DFT results

β-SrCN$_2$ (space group R-3m, no. 166), shear strain of +1.8% between the [11-20] and [0001] directions by HSE06 → mean nearest-neighbour (NN) spacing 1.580 Å, shortest center-to-vertex distance in the C coordination polyhedron 1.228 Å, longest C bond length in the first coordination shell 1.228 Å
Sr3In2O5Se (space group P4/mmm), on the lattice of Ba3In2O5Se by HSE06 → mean nearest-neighbour (NN) spacing 2.413 Å, average Sr-site bond length (first coordination sphere) 2.918 Å
Al$_2$In$_6$O (space group Fm-3m, no. 225), at the lattice parameters of Sc$_6$Al$_2$O by r²SCAN → mean nearest-neighbour (NN) spacing 2.445 Å, average In-site bond length (first coordination sphere) 2.251 Å
Al$_4$P$_3$Sb (space group R3m, no. 160), uniaxially strained by +2.4% along [0001], zero transverse strain by r²SCAN → mean nearest-neighbour (NN) spacing 2.430 Å, shortest center-to-vertex distance in the Sb coordination polyhedron 2.574 Å, longest Sb bond length in the first coordination shell 2.700 Å
SnY$_2$CaO$_6$ (space group R3, no. 146), +4.5% equibiaxial strain in (10-10), other strain components zero by HSE06 → mean nearest-neighbour (NN) spacing 2.175 Å, shortest center-to-vertex distance in the O coordination polyhedron 2.093 Å, longest O bond length in the first coordination shell 2.687 Å
Be5Ti (space group P6/mmm), on the lattice of Be5Hf by r²SCAN → mean nearest-neighbour (NN) spacing 2.232 Å, average distance from the Ti site to its 18 nearest neighbors 2.762 Å
SrBa$_3$C$_8$ (space group C2, no. 5), shear strain of +5.4% between the [100] and [010] directions by HSE06 → mean nearest-neighbour (NN) spacing 1.791 Å, shortest center-to-vertex distance in the C coordination polyhedron 1.249 Å, longest C bond length in the first coordination shell 1.252 Å
CdLaLuSiO6 (space group R3), on the lattice of MgLaLuSiO6 by r²SCAN → mean nearest-neighbour (NN) spacing 1.879 Å, average distance from the Cd site to its 6 nearest neighbors 2.154 Å
2H-WSe$_2$, uniaxially strained by +1% along [11-20], zero transverse strain by r²SCAN+D3(BJ) → mean nearest-neighbour (NN) spacing 2.529 Å, shortest center-to-vertex distance in the W coordination polyhedron 2.529 Å, longest W bond length in the first coordination shell 2.536 Å
Ir$_2$LaBaGe$_6$ (space group Amm2, no. 38), at the lattice parameters of BaSrIr$_2$Ge$_6$ by PBEsol → mean nearest-neighbour (NN) spacing 2.609 Å, average distance from the La site to its 17 nearest neighbors 3.394 Å
MoTa$_2$Ti (space group Fm-3m, no. 225), at the lattice parameters of TiV$_2$Mo by r²SCAN → mean nearest-neighbour (NN) spacing 2.667 Å, average distance from the Ta site to its 8 nearest neighbors 2.667 Å
Cu3In2Ge (space group P6/mmm), on the lattice of Ni3In2Ge by r²SCAN → mean nearest-neighbour (NN) spacing 2.548 Å, average distance from the Cu site to its 10 nearest neighbors 2.559 Å
BiCa$_2$K$_2$As (space group P4mm, no. 99), +1.5% equibiaxial strain in (001), other strain components zero by r²SCAN → mean nearest-neighbour (NN) spacing 3.200 Å, shortest center-to-vertex distance in the Bi coordination polyhedron 3.199 Å, longest Bi bond length in the first coordination shell 3.472 Å
Al$_3$CoTa$_2$ (space group R-3m, no. 166), uniaxially strained by +1% along [11-20], zero transverse strain by r²SCAN → mean nearest-neighbour (NN) spacing 2.594 Å, shortest center-to-vertex distance in the Co coordination polyhedron 2.448 Å, longest Co bond length in the first coordination shell 2.455 Å
TiHf$_2$S$_5$Se (space group Cm, no. 8), uniaxially strained by +4.5% along [100], zero transverse strain by r²SCAN+D3(BJ) → mean nearest-neighbour (NN) spacing 2.501 Å, shortest center-to-vertex distance in the Se coordination polyhedron 2.585 Å, longest Se bond length in the first coordination shell 2.659 Å
SiTe2 (space group Ibam), +1.5% biaxial strain in the (001) plane, other dimensions held by r²SCAN+D3(BJ) → mean nearest-neighbour (NN) spacing 2.523 Å, shortest center-to-vertex distance in the Si coordination polyhedron 2.523 Å, longest Si bond length in the first coordination shell 2.523 Å
Zn$_3$PbSe$_2$Te$_2$ (space group Cm, no. 8), at the lattice parameters of CdZn$_3$Se$_2$Te$_2$ by HSE06 → mean nearest-neighbour (NN) spacing 2.517 Å, average distance from the Pb site to its 4 nearest neighbors 2.874 Å
AuCs$_3$Br$_2$ (space group I4/mmm, no. 139), at the lattice parameters of Cs$_3$AuI$_2$ by r²SCAN → mean nearest-neighbour (NN) spacing 3.803 Å, average distance from the Br site to its 6 nearest neighbors 3.821 Å
HfWSe$_3$Te (space group P3m1, no. 156), at the lattice parameters of WTiSe$_3$Te by rVV10 → mean nearest-neighbour (NN) spacing 2.692 Å, average distance from the Hf site to its 6 nearest neighbors 2.793 Å
B$_2$NP (space group Pmn2$_1$, no. 31), uniaxially strained by -2.25% along [010], zero transverse strain by r²SCAN → mean nearest-neighbour (NN) spacing 1.666 Å, shortest center-to-vertex distance in the N coordination polyhedron 1.561 Å, longest N bond length in the first coordination shell 1.715 Å
Y$_2$AsTe (space group R-3m, no. 166), at the lattice parameters of Y$_2$PTe by r²SCAN → mean nearest-neighbour (NN) spacing 2.901 Å, average distance from the As site to its 6 nearest neighbors 2.835 Å
Pd$_3$Ta (space group I4/mmm, no. 139), at the lattice parameters of TaNi$_3$ by r²SCAN → mean nearest-neighbour (NN) spacing 2.544 Å, average distance from the Pd site to its 12 nearest neighbors 2.571 Å
SnPdPtMg (space group F-43m, no. 216), at the lattice parameters of MgPtPdAl by r²SCAN → mean nearest-neighbour (NN) spacing 2.679 Å, average distance from the Sn site to its 8 nearest neighbors 2.679 Å
NbPt (space group P4/mmm), on the lattice of NbRh by r²SCAN → mean nearest-neighbour (NN) spacing 2.786 Å, average distance from the Pt site to its 12 nearest neighbors 2.808 Å